We ran r2SCAN on Y2Rh in Pnma (no spin) and found that its crystal density is 6.32 g/cm^3, its E_coh per atom is 5.19 eV atom⁻¹ and its total density of states (TDOS) at E_F is 0.942 per eV per atom.

We ran r2SCAN on Hf2ZrGe2 (hafnium zirconium germanide) in P4/mbm and found that its crystal density is 10.40 g/cm^3, its ΔE vs. competing phases is 28 meV atom⁻¹, its E_coh per atom is 6.05 eV atom⁻¹ and its total density of states (TDOS) at E_F is 0.68 per eV per atom.

We ran PBEsol on Pd4Cu3Al2 intermetallic in I4/mmm and found that its crystal density is 9.38 g/cm^3, its ΔE vs. competing phases is 39 meV atom⁻¹ and its total density of states (TDOS) at E_F is 0.31 per eV per atom.

We ran r2SCAN on Y3SiN2 in P63/mmc and found that its crystal density is 5.11 g/cm^3, its ΔE vs. competing phases is 158 meV atom⁻¹, its E_coh per atom is 5.88 eV atom⁻¹ and its total density of states (TDOS) at E_F is 0.17 per eV per atom.

We ran vdW-DF-cx on NaPb3O6 in R3 and found that its crystal density is 8.33 g/cm^3, its ΔE vs. competing phases is 12 meV atom⁻¹ and its total density of states (TDOS) at E_F is 0.20 per eV per atom.

When Ba3Hf2O7 (barium hafnium oxide) in I4/mmm is calculated with r2SCAN, the crystal density is 7.70 g/cm^3, the ΔE vs. competing phases is -1 meV atom⁻¹ and the E_coh per atom is 6.75 eV atom⁻¹.

Experimentally, Cu2CdSnTe4 (I-42m) has a density of 6.127 g/cm³ (stannite, 300 K, X-ray). When Cu2CdSnTe4 (copper cadmium tin telluride) in I-42m is calculated with r2SCAN+rVV10, the crystal density is 6.07 g/cm^3, the ΔE vs. competing phases is 12 meV atom⁻¹ and the E_coh per atom is 3.13 eV atom⁻¹.

In experiments on HgTeO3 (phase not stated), the density is 7.66 g/cm³. When HgTeO3 in P-1 is calculated with r2SCAN, the crystal density is 7.86 g/cm^3, the ΔE vs. competing phases is 12 meV atom⁻¹ and the E_coh per atom is 3.08 eV atom⁻¹.

When InAlSe2 (indium aluminum selenide) in I4/mcm is calculated with HSE06, the crystal density is 4.83 g/cm^3 and the ΔE vs. competing phases is -23 meV atom⁻¹.

When ScPd2Al3 intermetallic in P6/mmm is calculated with r2SCAN, the crystal density is 5.65 g/cm^3, the ΔE vs. competing phases is 47 meV atom⁻¹, the E_coh per atom is 4.64 eV atom⁻¹ and the total density of states (TDOS) at E_F is 0.38 per eV per atom.

We ran r2SCAN on Sr3WN3 (strontium tungsten nitride) in P63/m and found that its crystal density is 5.56 g/cm^3, its ΔE vs. competing phases is 39 meV atom⁻¹, its E_coh per atom is 4.94 eV atom⁻¹ and its total density of states (TDOS) at E_F is 0.12 per eV per atom.

We ran r2SCAN on GdIr3B2 (gadolinium iridium boride) in P6/mmm and found that its crystal density is 15.62 g/cm^3, its ΔE vs. competing phases is 10 meV atom⁻¹, its E_coh per atom is 7.03 eV atom⁻¹ and its total density of states (TDOS) at E_F is 0.14 per eV per atom.

We ran r2SCAN on GaZnAsS in R3m and found that its crystal density is 4.72 g/cm^3, its ΔE vs. competing phases is 40 meV atom⁻¹ and its E_coh per atom is 3.21 eV atom⁻¹.

We ran PBEsol on NiZnSb in F-43m and found that its crystal density is 8.14 g/cm^3, its ΔE vs. competing phases is -2 meV atom⁻¹ and its total density of states (TDOS) at E_F is 0.37 per eV per atom.

In the lab, MgCu2SiS4 (Pmn21) shows a density of 3.392 g/cm³ (orthorhombic, from X-ray cell). We ran r2SCAN on wurtzite-stannite MgCu2SiS4 and found that its crystal density is 3.43 g/cm^3, its ΔE vs. competing phases is 2 meV atom⁻¹ and its E_coh per atom is 4.09 eV atom⁻¹.

We ran r2SCAN+rVV10 on hexagonal InGaO3 in P63/mmc and found that its crystal density is 6.76 g/cm^3, its ΔE vs. competing phases is -6 meV atom⁻¹ and its E_coh per atom is 4.88 eV atom⁻¹.